Task: estimate the r2SCAN result for a (001)-oriented CsBaI3 surface (Pnma, no. 62) (t_film = 10.1 Å).
Answer: average nearest-neighbour interatomic distance 3.527 Å, extent of the slab's atomic coordinates along the surface normal 8.515 Å and minimum interatomic distance 3.389 Å

Q: What does WC give for a neutral O interstitial in MgZnAl4O8 (F-43m) (28-atom cell, from the pure elements) (remark: doubtful: it includes the strain energy of another functional's geometry)?
A: The ΔE_f is 2.22 eV.

Task: estimate the PET-OMAD-S (machine-learned potential) result for Mg3ZnSi4N8 (P1).
Answer: G_H 103.6 GPa, Hill Young's modulus E_H 260.2 GPa, highest zone-center phonon frequency of the computed cell 932.1 cm^-1, alloy formation enthalpy from the Pna21 parent compounds MgSiN2 and ZnSiN2 -1.321 meV per atom, ν (Hill average) 0.256 and aggregate compressional wave velocity V_P 9.414 km/s

In the lab, CdBr2 (R-3m) shows a = 3.95 Å and a density of 5.192 g/cm³ (C19).
Q: What does PBE+D3(BJ) give for CdCl2-type cadmium dibromide (R-3m, no. 166)?
A: The lattice parameter a is 3.994 Å, the unit cell dimension c is 18.89 Å, the calculated density is 5.197 g/cc, the average nearest-neighbour interatomic distance is 2.793 Å and the average layer spacing d_avg is 6.295 Å.

Task: estimate the LDA result for a (010)-oriented VRuO4 surface (P2_1/c, no. 14) (t_film = 4.7 Å).
Answer: average nearest-neighbour interatomic distance 1.795 Å, extent of the slab's atomic coordinates along the surface normal 3.732 Å and minimum interatomic distance 1.702 Å

Q: What does PBEsol give for the (001) surface of Na4ZnCdS4 (I222) (16.3 Å film)?
A: The γ_surf is 0.32 J m⁻².

Task: estimate the rigid-ion Morse (force field) result for a (0001)-oriented ilmenite-type magnesium metastannate surface (R-3, no. 148) (t_film = 9.3 Å).
Answer: γ_surf 0.99 J m⁻²

Q: What does vdW-DF2 give for the neutral Mo_Se defect in a sheet of molybdenum(IV) selenide (supercell of 36 atoms at an in-plane biaxial strain of -1%) (remark: doubtful)?
A: The electron affinity is 4.61 eV.